Within r2SCAN+rVV10, the (01-12) facet of NbBe<sub>3</sub> (R-3m) is found to have a WF of 4.19 eV.
Within r²SCAN, ScRhO<sub>3</sub> (R-3) is found to have a cell volume per atom of 11.1 Å³/atom.
The (11-2) facet of Mn(SCN)<sub>2</sub> (manganous thiocyanate) (C2/m) was studied in r2SCAN+rVV10, where its surface energy σ equals 0.23 J/m².
Within HSE06 (on a learned potential's structures, which DFT didn't relax again where its forces were small, with any size correction from that potential's own relaxations, and in HSE06's lattice), BeAlRhO<sub>4</sub> (Pnma) (ion: Cu, by: interstitial, directions: 1) is found to have a HSE06 migration barrier of interstitial Cu along the lowest-energy path of 1.64 eV.
Within r2SCAN+rVV10, Cs<sub>2</sub>ScHfO<sub>3</sub>N (P2<sub>1</sub>/m) is found to have a bulk modulus B of 60 GPa.
SrCuScS<sub>3</sub> (Cmcm) was studied in r²SCAN, where its cell volume per atom equals 20.1 Å³/atom.
Within r²SCAN, the (0001) surface of Li2AgIn4Rh5F30 (P-3) is found to have a surface energy σ of 0.35 J/m².
AgTaO<sub>3</sub> (silver tantalate) (R-3) was studied in r²SCAN, where its theoretical smallest valence-to-conduction band separation at the same k-point equals 2.76 eV.